formula & symmetry & functional & result \\
\hline
Mo-Cu-Rh-Al compound Mo$_{10}$CuRhAl$_{4}$ & I$\bar{4}$2m, tetragonal & DFT (PBEsol) & density of states within about 0.4 eV of the Fermi level 0.616 states/eV per atom \\
barium calcium zirconium oxide BaCa$_{5}$ZrO$_{8}$ & Immm, orthorhombic & DFT (PBEsol) & mean electron effective mass 0.69 m_e \\
chromium zinc oxide CrZnO$_{2}$ & R$\bar{3}$m, rhombohedral & mBEEF & net magnetic moment 0.7 μB/atom \\
Co-Zn compound Co$_{5}$Zn$_{3}$ & Cmmm, orthorhombic & PBEsol+DMFT & largest lasting moment of a d shell in the paramagnet 1.125 μB; largest instantaneous moment of a d shell 1.659 μB; mass enhancement of the quasiparticles 2.941 \\